Calculated properties

harmonic transition-state theory on r²SCAN+rVV10//rev-vdW-DF2 gives the reaction AlH2(dmap)* → AlH2* + dmap* on Al/Cu-terminated θ-CuAl2(101) (dmap: 1-dimethylamino-2-propoxide) (remark: the same calculation in rev-vdW-DF2 missed its lab check on barriers; a bond is so stretched that an adsorbate may be little more than its pieces; the barrier may be far too high, as the path may not begin at the reactant's lowest pose; DFT didn't follow the whole path) a log₁₀ of the forward rate constant kf (s⁻¹) at 200 °C of 0.3, a log₁₀ of the forward rate constant kf (s⁻¹) at 300 °C of 2.5 and a log₁₀ of the forward rate constant kf (s⁻¹) at 400 °C of 4.1.

optB88-vdW//rev-vdW-DF2 predicts that SiH3N(CH3)2* → N(CH3)2* + SiH3* on the (100) face of CoSi, Co/Si-terminated, with 3.4 CH2CHCH2 nm⁻² preadsorbed (cell cross-section 1.17 nm^2) (remark: the same calculation in rev-vdW-DF2 missed its lab check on clean surfaces' barriers; the layer rearranges into a higher form than its reference, and a lower one may exist; only an estimate, as no saddle converged) has a transition-state energy referenced to the vapour-phase reactant of 0.68 eV and a ΔΔE_TS (covered − clean, each vs. gas phase) of 1.62 eV.

r²SCAN+rVV10 gives the band of the O-H stretch of weakly hydrogen-bonded OH bonded to Si (the higher in wavenumber of 2 such; 4 modes per cell) on α-cristobalite SiO2(101) surface with 4.9 single silanol groups per nm² (supercell cross-section 1.6 nm²) (remark: such values missed their lab check in r2SCAN+rVV10; rough for a hydrogen-bonded group) a ν_anh (Morse estimate) of 3579 cm^-1.

ωB97M-V/SMD//B3LYP-D4 predicts that Ge-Ge bond oxidation by HO2⁻ in water (Ge cluster model Ge(OH)2F-GeH3) (3 more waters included explicitly, 1 mol dm⁻³ etchant, oxidation proceeds stepwise) (remark: this method missed its lab check; the change with temperature is unreliable; probably too high, as this functional overestimates saddles with a long O-O bond; ωB97M-V's barriers for Ge and SiGe are far above those from measured etch rates) has an activation free energy at 80 °C (largest rise from the reactants or any earlier minimum) of 82.1 kJ mol⁻¹ and a log₁₀(k_TST/s⁻¹) per bond (80 °C, [etchant] = 1 M) of 0.7.

r2SCAN predicts that an In atom (bonded to 6 O; to 5 O without the defect; 2.80 Å from the defect) at interstitial H (charge -1; as a hydroxyl; nearest metals In at 2.4 Å, In at 2.7 Å, In at 2.8 Å, Ga at 2.9 Å and In at 3.4 Å) in amorphous In-Ga-Zn oxide (In:Ga:Zn = 10:1:1) (remark: not checked against measurements; a learned potential made the glass; the structure isn't a minimum in HSE06; it may ionize in a larger cell; metals trap two of the electrons, and in HSE06 such forms are almost never as stable as charge +1; includes a lasting rearrangement of the glass; without the cell's charged background, about 0.2 eV higher per unit of positive charge; with the core hole its sign may differ) has an initial-state chemical shift of the In 1s binding energy from its mean in the defect-free film of -0.38 eV and a change in the atom's initial-state In 1s binding energy on introducing the defect of 0.07 eV.

ωB97M-V/C-PCM//B3LYP-D4 predicts that the aqueous cleavage of the Si-N bond of SiF3-NHSiH3 (a cluster model of silicon nitride) by acid hydrolysis with H3O⁺ (1 further explicit water, etchant at 1 mol/L, associative path) (remark: this method missed its lab check; with so few waters the separated reactants lie too high, so the etchant seems too reactive) has a free energy of the product complex with respect to the isolated reactants at 25 °C of -56.3 kJ mol⁻¹.

HSE06//r²SCAN+rVV10 predicts that the removal of one surface atom as GeCl(g) on partially Cl-substituted Ge(111):H (one H per top Ge atom, 7.2 H nm⁻² exchanged for Cl) (1.25 nm^2 surface supercell) (remark: not checked against measurements; an upper bound) has an energy of removal at the most favourable site found, using surface ligands where any are needed of 4.48 eV.

a mean-field microkinetic model on r²SCAN+rVV10//rev-vdW-DF2 (worse than guessing on published processes) predicts that thermal ALD of RuAl on Al/Ru-terminated RuAl(110) from Ru(Me-amd)2(CO)2, then Al(CH3CH(CH2)CH3)3 (doses: 10 Pa for 2 s then 100 Pa for 10 s, with 5 s purges, Me-amd: N,N'-dimethylacetamidinate) (remark: this model missed its lab check; the precursor already loosens a ligand as it lands; the model has no sink for the precursor's carbon, so any that stays limits growth; the slab's lower magnetic state isn't used; no growth of RuAl, with solid C favoured; that may be false, as this functional puts deposition too far uphill; not yet steady) has a net GPC (Al, 300 °C) of 0.027 atoms/nm² and a net GPC (Ru, 300 °C) of 0.00 atoms/nm².